Q: What does MACE-MPA-0 (machine-learned potential) give for CuGa2PS2 [I-4m2] (+3% uniaxial strain along [001])?
A: The energy relative to the unstrained cell is 2.657 meV/atom and the uniaxial stress, positive in tension is 1.467 GPa.